Computed values

potassium cadmium chloride K₆CdCl₈ (space group Fm3̄m) by PBEsol => calculated band gap 4.02 eV
Ru₃Al intermetallic (space group Immm) by r2SCAN+rVV10 => calculated band gap 0.00 eV